compound	symmetry	case	functional	remark	result
PtAl2	Fm-3m	fluorite-type structure, in uniaxial strain normal to (100), lateral lattice held	r²SCAN	-	d(Al–Al) (most elongated Al–Al bond, tensile strain ε = 15%) 3.392 angstrom; d(Al–Al) (most elongated Al–Al bond, tensile strain ε = 18%) 3.480 angstrom; d(Al–Al) (most elongated Al–Al bond, tensile strain ε = 21%) 3.569 angstrom; d(Al–Al) (most elongated Al–Al bond, tensile strain ε = 24%) 3.657 angstrom
Ti2N (dititanium nitride)	P4_2/mnm, No. 136	interstitial Br (Br(i)) diffusion, slowest diffusion direction, parallel to the (001) plane	RPBE + harmonic transition-state theory on rescaled r2SCAN geometries and vibrations	not checked against measurements; the small cell strains the saddle, raising its energy; one saddle of the network is mostly a move of host atoms, with an assumed prefactor; rough, as the barrier is comparable to kT	log10 of the diffusion coefficient in m²/s at 100 °C -35.4; log10 of the diffusion coefficient in m²/s at 400 °C -22.6; log10 of the diffusion coefficient in m²/s at 800 °C -16.7; effective activation energy of diffusivity, −k_B d(ln D)/d(1/T), at 400 °C 2.12 eV; base-10 logarithm of the Arrhenius prefactor for diffusion in m²/s at 400 °C -6.7
GaP (gallium phosphide)	-	substitutional Ti impurity at the Ga site, net magnetization 1 μB (q = 0), 2 μB (q = -1)	HISS	-	offset ΔQ of the potential energy curve minima for charge states 0 and -1 1.06 amu^½ Å; maximum displacement of any atom between the q = 0 and q = -1 geometries 0.04 angstrom
a Ge dangling bond (backed by three Si) near the interface of SiO2 on relaxed Si0.75Ge0.25(001)	-	0.5 Å into the Si0.75Ge0.25 from interface 2, total charge 0, reaction: Ge• + H2O → Ge-OH + H	HSE06 + transition-state theory with a kT/h prefactor	one path at one site in one model; the released atom ends up bonded, not free; the products have a lower arrangement; not checked against measurements	log10 of the ZPE-corrected reverse rate constant in s⁻¹ at 125 °C 6.9; log10 of the ZPE-corrected reverse rate constant in s⁻¹ at 400 °C 9.6
amorphous Ga-Zn-O with Ga:Zn = 1:5	-	O atom (bonded to 2 Ga and 1 Zn; 2.77 Å from the defect) (the higher in coupling of 2 such) at an O vacancy holding two H (charge 0; as two H on metals; the missing O was bonded to 1 Ga and 3 Zn; nearest metals Zn at 1.6 Å, Ga at 2.0 Å, Zn at 2.2 Å, Zn at 2.3 Å and Ga at 3.3 Å)	r²SCAN	such values missed their lab check; a learned potential made the glass	C_Q(¹⁷O) 5.22 MHz; asymmetry parameter η of the electric field gradient tensor 0.52
HfC (hafnium carbide)	Fm-3m, No. 225	(111)[11-2] shear loading, all other σ_ij = 0	RPBE	past the first instability in r2SCAN	true (Cauchy) shear stress when sheared by 42% 49.5 GPa; true (Cauchy) shear stress when sheared by 45.5% 48.8 GPa; true (Cauchy) shear stress when sheared by 49% 47.4 GPa
α-cristobalite SiO2(101) surface with 4.9 single silanol groups per nm²	-	band of the bend of OH bonded to Si (mixed with the wag of CH2 bonded to C and N; the higher in wavenumber of 2 such; one mode per cell) at the reacting site after the step O-H* + SiMe3(NC4H8) → O-SiMe2(NC4H8)* + CH4, cell area 1.6 nm²	r2SCAN+rVV10	the product may have lower forms	share of the assigned vibration in the band 63 %
H-terminated In0.5Ga0.5P(001) with 2×2 periodicity	-	those unreacted P-H bonds that were held in place (3 per cell) around the step PH3(g) + H* → PH2* + H2(g) (at a surface P atom; with one H on each dimer), cell area 1.3 nm²	finite-field PBEsol	not checked against measurements; the product may have lower forms; each bond is taken as a local mode	total IR intensity of their stretching modes after the reaction step (electric field normal to the surface) 6 km/mol